Calculated properties

1. m-zirconium oxide, N interstitial (N$_\text{i}$), total magnetic moment 1 μB for q = +4 and 0 μB for q = +3, metastable configuration at q = +3: HISS (remark: one charge is never the lowest (negative U); this method missed its lab check) transition level above valence band (+4/+3) 1.32 eV, transition level below conduction band (+4/+3) 4.81 eV
2. adatom of oxygen on the (10$\bar{1}$1)-oriented ruthenium surface, most favorable site of the most weakly adsorbed atom at a surface coverage of 4.5 O atoms per nm² (3 per supercell), the rest left on the surface: rev-vdW-DF2 vibrational frequency of O in the fixed host (lowest of three modes) 286 cm⁻¹, vibrational frequency of O in the fixed host (middle of three modes) 331 cm⁻¹, vibrational frequency of O in the fixed host (highest of three modes) 529 cm⁻¹
3. BCl$_3$/α-quartz SiO$_2$(10$\bar{1}$0) with 7.6 vicinal Si–OH groups per nm², 0.76 intact molecules per nm²: HSE06-D3//r2SCAN+rVV10 (remark: the same calculation in r2SCAN+rVV10 missed its lab check) adsorption energy (negative if bound) -0.75 eV
4. rutile tin(IV) oxide (P4$_2$/mnm), Mg at the Sn position (Mg$_\text{Sn}$), -1 charge state with 1 unpaired spin, without phonon-carrier scattering, isotropic average: PBEsol (partly with r2SCAN force constants) + T-matrix and Boltzmann transport (remark: the same calculation in r2SCAN missed its lab check on dopants that give free carriers; the defect's scattering is probably a little low; leaves out scattering by the defect's spin or reorientation; the change in the bonds probably reaches beyond the atoms calculated; sensitive to a small gap between the defect's levels) lattice thermal conductivity at 300 K (1e17 defects/cm³) 38.3 W/(m K), lattice thermal conductivity at 300 K (1e18 defects/cm³) 38.2 W/(m K), lattice thermal conductivity at 300 K (1e19 defects/cm³) 36.4 W/(m K), lattice thermal conductivity at 300 K (1e20 defects/cm³) 26.8 W/(m K), lattice thermal conductivity at 300 K (1e21 defects/cm³) 11.8 W/(m K)
5. the reaction W(CH3)6* → W(CH3)5* + CH3* on Si-terminated tetragonal WSi2(112) precovered with 7.2 H per nm², 1.24 nm² cell: harmonic transition-state theory on r2SCAN+rVV10//rev-vdW-DF2 (remark: the same calculation in rev-vdW-DF2 missed its lab check on clean surfaces' barriers; any barrier to entering the layer is left out; may be too fast, as any rise to the separated fragments isn't counted) log10 of the reaction probability per collision from the gas (300 °C, if the layer doesn't block it) -5.7
6. orthorhombic nickel monosilicide (NiSi) (Pnma), Bi diffusing by the vacancy mechanism, Si-site species + V_Si pair, cell setting with b < a < c: DFT (r2SCAN) (remark: this method missed its lab check) activation energy of diffusion at a fixed vacancy concentration 0.76 eV
7. reactant complex (RC) for the ligand-exchange reaction InF3 + SiCl4 → InClF2 + SiCl3F in the gas phase, multiplicity = 1: ωB97X-D3(BJ) entropy at 298 K and 1 bar relative to the separated reactants -132.5 J/(mol K), total Hirshfeld charge on the first reactant's atoms -0.28 e
8. amorphous Ga-Zn oxide (Ga:Zn = 1:5), O atom (neighbours Zn at 1.95 Å (which has 3 O), Zn at 1.97 Å (4 O), Zn at 2.02 Å (4 O), Zn at 2.02 Å (4 O); 2.99 Å from the defect) at an O vacancy (charge 0; the missing O was bonded to 2 Ga and 1 Zn; nearest metals Ga at 1.5 Å, Ga at 1.5 Å, Zn at 2.1 Å, Zn at 3.0 Å and Zn at 3.4 Å): DFT (r2SCAN) (remark: such values missed their lab check; a learned potential made the glass) quadrupole coupling C_Q of ¹⁷O 2.68 MHz, field-gradient asymmetry η 0.55
9. Zn2SnO4 (P4122) with Cl on 3.12% of the O sites (1.5×10²¹ cm⁻³), periodic array of neutral dopants, site beside 3 Zn and 1 Sn, at the undoped r2SCAN lattice, site symmetry 1, no spin-orbit coupling: TASK on r2SCAN geometries (remark: the same calculation in HSE06 missed its lab check) computed change in the band gap on doping (between the host-like band edges) -0.007 eV
10. cubic hafnium(IV) carbide (HfC) (Fm$\bar{3}$m), In interstitial (In$_\text{i}$): DFT (r2SCAN) (remark: not checked against measurements; it pushes an atom of C off its site) solution energy (against bulk In) 10.06 eV
11. zircon-type hafnium(IV) silicate, Ti–vacancy defect pair (Ti$_\text{Hf}$–v$_\text{Si}$), charge -3, spin 1/2, about Cs symmetry, nucleus: Si with 4 O at 1.62 to 1.63 Å, 3.72 Å from the atom with the most spin: r2SCAN on HSE06 geometries (remark: the isotropic part lacks core polarization) isotropic ²⁹Si hyperfine coupling a -28.9 MHz, axial ²⁹Si hyperfine coupling b (A∥ = a + 2b) -3.09 MHz
12. bulk TiO2 (P42/mnm), etch reaction TiO2(s) + 4 CH3SH(g) → Ti(SCH3)4(g) + 2 H2O(g): r2SCAN+rVV10 overall reaction energy per atom removed 2.43 eV
13. Mo(110) (clean surface), surface Mo atom (bonded to H and 10 Mo, and to C of the adsorbate; 0.1 Å above the adsorbate-free surface's top heavy atom) beside intact adsorbed AlHMe2, adsorbed at a surface density of 0.89 × 10¹⁴ per cm²: r2SCAN+rVV10 (remark: partly dissociated, with a bond stretched by over 18%; at best metastable, as a reacted form is lower) bond length Mo-H 2.05 Å, shortest bond length Mo-Mo 2.67 Å, longest bond length Mo-Mo 3.17 Å, bond length Mo-C (to the adsorbate) 2.54 Å
14. rhombohedral lanthanum aluminum oxide, Ru interstitial (Ru$_\text{i}$), best-case growth conditions for incorporation, μ_Ru = 0 eV with the elemental standard state as zero: r2SCAN with HSE06 band edges (remark: a lower state may be missing; not checked against measurements) formation energy with Fermi level at valence band top (charge +3) 1.10 eV, formation energy with Fermi level at valence band top (charge +2) 2.45 eV, formation energy with Fermi level at valence band top (charge +1) 4.44 eV, formation energy with Fermi level at valence band top (charge 0) 7.33 eV, formation energy with Fermi level in mid gap 7.10 eV
15. C-type scandium(III) oxide, vacancy–H defect pair (v$_\text{Sc}$–H$_\text{i}$), defect charge 0, Sc site with CN = 6, host d(Sc–O) = 2.08–2.16 Å: DFT (r2SCAN) Bader charge of Sc (one atom 3.4 Å from the defect's centre) 2.08 e, Bader charge of Sc (mean over 2 atoms 3.5 Å from the defect's centre) 2.07 e, Bader charge of O (mean over 2 atoms 3.7 Å from the defect's centre) -1.38 e, Bader charge of Sc (one atom 3.7 Å from the defect's centre) 2.02 e, Bader charge of O (one atom 4.8 Å from the defect's centre) -0.79 e
16. otherwise adsorbate-free InN(10$\bar{1}$0) surface, reaction Al(CH3)3(g) + NH2* → NH(Al(CH3)2)* + CH4(g) (exchange with a surface group; the two bonds swap partners) at a surface In atom, with an H-terminated N neighbour, 1.61 nm² supercell: RPBE//r2SCAN+rVV10 (remark: not checked against measurements; the surface rearranged as it relaxed) activation barrier (from the adsorbed state) 1.45 eV, transition-state energy (relative to the separated reactants) 0.19 eV, reverse barrier (from the adsorbed products) 1.74 eV
17. aluminium nitride (AlN), Mn at the Al position (Mn$_\text{Al}$), charge +2, spin 1, about C3v symmetry, nucleus: Al with 4 N at 1.87 to 1.97 Å, 3.12 Å from the atom with the most spin, mean of 3 alike: DD-PBE0 on HSE06 geometries quadrupole coupling eQVzz/h of ²⁷Al 8.34 MHz, net spin on the atom (in its Voronoi cell) 0.006 electrons
18. a-InGaO (In:Ga = 3:1), O atom (bonded to 2 In and 1 Ga; 3.33 Å from the defect) at an O vacancy (charge 0; the missing O was bonded to 2 In and 2 Ga; nearest metals Ga at 1.7 Å, In at 2.3 Å, Ga at 2.4 Å, In at 2.5 Å and Ga at 3.5 Å): DFT (r2SCAN) (remark: not checked against measurements; a learned potential made the glass; the structure isn't a minimum in HSE06; it may ionize in a larger cell; with the core hole its sign may differ) initial-state O 1s binding-energy shift (relative to its element's mean in the defect-free film) -0.05 eV, initial-state O 1s binding-energy shift (relative to the same atom without the defect) 0.08 eV
19. an O vacancy near the interface of SiO2 on the polar faces of GaN, 1.1 Å into the amorphous SiO2 from interface 2, the N face, (000-1), of GaN against SiO2, total charge 0, reaction: Si-Si + HF → Si-F + H-Si: r2SCAN+rVV10 (remark: one path at one site in one model; more than one step, with one saddle converged; not checked against measurements) forward barrier 1.85 eV, reverse barrier 1.87 eV
20. gas-phase ligand-exchange reaction ScBr$_3$ + SiF$_4$ → ScBr$_2$F + SiBrF$_3$: transition-state theory with Eckart tunneling on CCSD(T)//ωB97X-D3(BJ) (remark: not checked against measurements; part of the path wasn't followed, so the barrier may be higher; its basis overbinds saddles with such heavy atoms, so the barrier is probably too low) log10 of the rate constant in cm³ molecule⁻¹ s⁻¹ (100 °C, high-pressure limit) -17.0, log10 of the rate constant in cm³ molecule⁻¹ s⁻¹ (200 °C, high-pressure limit) -16.4, log10 of the rate constant in cm³ molecule⁻¹ s⁻¹ (300 °C, high-pressure limit) -16.0, log10 of the rate constant in cm³ molecule⁻¹ s⁻¹ (400 °C, high-pressure limit) -15.7
21. the reaction Si3H8* → SiH3SiH2* + SiH3* on Ru/Si-terminated CsCl-type RuSi(110) precovered with 6.2 CO per nm², 0.97 nm² cell: rev-vdW-DF2 (remark: this method missed its lab check on clean surfaces' barriers; the barrier may be too high, as the path starts above the reactants' lowest state; the saddle has no imaginary mode on a rigid slab; the surface itself rearranges) reverse activation barrier from the separately adsorbed products 2.16 eV, energy of the transition state relative to the gas-phase reactant -0.17 eV
22. indium monophosphide (InP), Se–vacancy defect pair (Se$_\text{P}$–v$_\text{In}$), ground-state configuration in each charge state: DD-r2SCAN isotropic principal value of the elastic dipole (positive if it expands the crystal) (charge -2, Fermi level at the valence band top) -6.6 eV
23. Ta at the Rh(111)/TiN(111) coincidence interface with Ti-terminated TiN, one solute atom per 1.00 nm², with TiN strained -0.4% and -0.4% to fit a 16:13 surface-cell match at 13.9° rotation: DFT (r2SCAN) (remark: not checked against measurements; an idealized interface, with no sites tried inside the TiN; the conductor would break within itself first) free-surface segregation energy from a substitutional site in bulk Rh (negative if bound) (solute on the Rh fracture surface) -0.32 eV
24. La$_2$O$_3$(0001) (hexagonal phase, clean surface), F atom (bonded to C, and to La of the surface) of intact adsorbed hexafluoroacetylacetone (enol), adsorbed at a surface density of 0.83 × 10¹⁴ per cm²: r2SCAN on r2SCAN+rVV10 geometries (remark: a little less sure, as it converged slowly) Bader charge of F (with the core hole, counting its charge) 0.04 e, adsorbate's gain of Bader electrons with the core hole (which overstates the charge transfer) 0.11
25. gas-phase protolysis WHCp2I + HI → WCp2I2 + H2: ωB97M-V//ωB97X-D3(BJ) (remark: this method missed its lab check on activation energies) activation enthalpy at 298 K (from separated reactants, singlet path) 113.9 kJ/mol
26. the gas-phase ligand exchange SiBr4 + GeH4 → SiHBr3 + GeH3Br: PBE0-D3(BJ)//ωB97X-D3(BJ) (remark: not checked against measurements) reaction enthalpy at 298 K 6.2 kJ/mol
27. Al–N bond cleavage in AlF$_2$(H$_2$O)-NHAl(OH)$_2$(H$_2$O) (a cluster model of AlN) by F⁻ in aqueous solution, 3 added explicit waters, c(etchant) = 1 mol/L, via initial addition of the new group to the metal: LC-ωPBE-D3(BJ)/SMD//B3LYP-D4 (remark: this method missed its lab check; the metal has fewer neighbors than in many solids, so may react far more easily than its film; the metal may hold too few waters; ωB97M-V's barriers on metals are below measured ones; forms with a further bridge, which can be much lower, were left out) Gibbs energy barrier at 25 °C (largest rise from the reactants or any minimum reached first) 51.5 kJ/mol, log10 of the Eyring rate per bond in s⁻¹ (25 °C, 1 mol/L of etchant) 3.8
28. trigonal tantalum heminitride (Ta$_2$N) (P$\bar{3}$1m), Mg diffusing by the vacancy mechanism, Ta-site species + V_Ta pair, chemical-potential range cut off by elemental precipitation or spontaneous vacancies, stability against other compounds not imposed: optB86b-vdW on r2SCAN geometries (remark: the same calculation in r2SCAN missed its lab check; diffusion in real samples may be far faster) activation energy of diffusion with equilibrium vacancies (Ta-rich) 6.35 eV, activation energy of diffusion with equilibrium vacancies (N-rich) 4.80 eV
29. 4H polytype of SiC (P6₃mc) with titanium substituted for 6.25% of its carbon atoms (3.0×10²¹ dopants per cm³), neutral dopant in a periodic supercell, quasi-cubic site with 4 Si neighbors, undoped r2SCAN lattice parameters, C$_s$ site symmetry, without SOC: TASK on r2SCAN geometries (remark: not checked against measurements; the structure may be peculiar to so small a cell) computed mean energy of the third-lowest impurity band in the gap (above the valence band edge) 2.40 eV, computed bottom of the third-lowest impurity band in the gap (above the valence band edge) 1.95 eV, computed top of the third-lowest impurity band in the gap (above the valence band edge) 2.77 eV, filling of the third-lowest impurity band in the gap 100 %, share on Ti of the third-lowest impurity band in the gap 56 %, share on Ti's neighbors of the third-lowest impurity band in the gap 19 %
30. gas-phase protolysis Ti(NH2)2CpCl + NH3 → Ti(NH2)3Cp + HCl: ωB97X-D3(BJ) Ti-Cl distance (reacting bond in the first reactant) 2.27 Å, Ti-Cl Mayer bond order (reacting bond in the first reactant) 1.00, Hirshfeld charge on the Ti in the first reactant 0.42 e, H-N distance (reacting bond in the second reactant) 1.01 Å, H-N Mayer bond order (reacting bond in the second reactant) 1.00
31. gas-phase dissociative electron attachment e⁻ + SbCl2(NEt2) → SbCl(NEt2) + Cl⁻: CCSD(T)//ωB97X-D3(BJ) (remark: not checked against measurements) thermochemical threshold energy at 0 K -0.03 eV
32. monoclinic HfO2 (P21/c), Si on Hf's site next to Sr on Hf's site, charge -1, spin 1/2, about C1 symmetry, nucleus: Hf with 7 O at 2.05 to 2.23 Å, 2.16 Å from the atom with the most spin: r2SCAN on HSE06 geometries (remark: this charge is never the stable one; the isotropic part lacks core polarization) isotropic ¹⁷⁷Hf hyperfine coupling a -10.0 MHz, axial ¹⁷⁷Hf hyperfine coupling b (A∥ = a + 2b) -0.50 MHz